First-principles data

[r2SCAN] O vacancy with added F near the amorphous SiO2/amorphous InGaZnO4 interface (model 2), z = 6.6 Å into amorphous InGaZnO4, with z = 0 at interface 1 (remark: one site in one model; a nearby site is lower; a lower state of another sort isn't counted; a lower structure may be missing; not checked against measurements): ΔE_pass relative to F2 molecules, EF at mid-gap of a-InGaZnO4 (negative = exothermic) = -4.74 eV, passivation reaction energy at the midgap Fermi level of amorphous InGaZnO4, HF consumed and 1/2 H2 formed (negative if exothermic) = -1.92 eV
[ωB97M-V without VV10//ωB97X-D3(BJ)] gaseous MoMe2, name: dimethylmolybdenum (remark: not checked against measurements): static electronic polarizability (αxx + αyy + αzz)/3 = 12.5 Å³
[PBEsol ΔSCF on r2SCAN geometries] bixbyite indium(III) oxide, C incorporated on the O sublattice paired with C incorporated on the O sublattice, charge +2, atom: O with 4 In at 2.10 to 2.28 Å, 3.3 Å from the defect (remark: such values missed their lab check): O 1s core-level shift relative to the perfect crystal = 1.04 eV
[RPBE//PBE0-D3(BJ)] the gas-phase reaction CH3F → CHF + H2 (remark: not checked against measurements): enthalpy change for the reaction at 298 K = 367.3 kJ mol⁻¹
[r2SCAN] aluminum in #225, under uniaxial compression along [110], all other stress components relaxed (remark: not checked against measurements; approximate; only a few wavevectors were tested): soft-phonon-limited theoretical strength (true stress) = 33.6 GPa, nominal compressive strain at the onset of instability = 12.8 %
[HSE06 on r2SCAN geometries] amorphous indium-zinc oxide (2:1 In:Zn), O atom (of a hydroxyl; neighbours In at 2.21 Å (which has 6 O), In at 2.28 Å (6 O); H at 0.967 Å; 0.97 Å from the defect) at an O vacancy holding two H (charge +2; as one H on metal and a hydroxyl; the missing O was bonded to 2 In and 2 Zn; nearest metals In at 2.0 Å, Zn at 2.1 Å, In at 2.7 Å, Zn at 3.3 Å and Zn at 3.4 Å) (remark: such values missed their lab check; a learned potential made the glass): electric quadrupole coupling constant C_Q of the O-17 nucleus = -6.32 MHz, asymmetry parameter η of the electric field gradient tensor = 0.37
[r2SCAN+rVV10//rev-vdW-DF2] tungsten tetraboride in #194 (remark: not checked against measurements): harmonic formation enthalpy at 298 K = -0.255 eV atom⁻¹
[rev-vdW-DF2] elementary step SiHI2* → SiI2* + H* on the Ru/Si-terminated (110) surface of RuSi in the CsCl structure type: breaking Si-H bond distance at the TS = 3.46 Å, TS imaginary mode frequency with a frozen slab (absolute value) = 464 cm⁻¹, q_ads(TS), net Bader charge = -0.03 e, zero-point energy contribution to the forward activation barrier = -0.09 eV
[scalar-relativistic ωB97M-V] yttrium–lutetium neutral-atom pair in isolation, lowest-energy electronic solution found, head-on encounter, energy as ECM (remark: not checked against measurements): r_min at 1 eV = 2.238 Å, r_min at 3 eV = 2.011 Å, r_min at 10 eV = 1.743 Å, r_min at 30 eV = 1.471 Å, r_min at 100 eV = 1.179 Å, r_min at 300 eV = 0.932 Å
[PBE0-D3(BJ)//ωB97X-D3(BJ)] gas-phase ion-pair formation e⁻ + GeCl3(OiPr) → GeCl2(OiPr)⁺ + Cl⁻ + e⁻ (remark: not checked against measurements): minimum energy thermochemically required for the reaction at 0 K = 8.13 eV
[PBEsol] Σ5 (310)[001] symmetric tilt coincidence-site-lattice boundary in CsCl-type NiAl with Cu occupying the Al site, areal solute density 1/0.78 nm⁻² (remark: not checked against measurements): Rice-Wang ΔW_sep per solute, most favorable free-surface site on either side of the fracture (< 0 embrittling) = 0.26 eV
[transition-state theory on HSE06-D3(BJ)//r2SCAN+rVV10] mono-H-terminated Si(100)-(2×1) (one H bonded to each dimer atom), etch step (*Si)SiF3 + HF(g) + H2O(g) → *SiH + H2O(g) + SiF4(g) (HF breaking the last Si-Si back bond, with H2O as the proton's relay; once the site has reacted with 2 HF), A = 1.18 nm² per surface cell (remark: r2SCAN+rVV10 missed its lab check on barriers): log10 of the rate constant (s⁻¹) from the adsorbed state at 25 °C = -12.6, log10 of the rate constant (s⁻¹) from the adsorbed state at 250 °C = -2.9, log10 of the rate constant (s⁻¹) from the adsorbed state at 600 °C = 2.2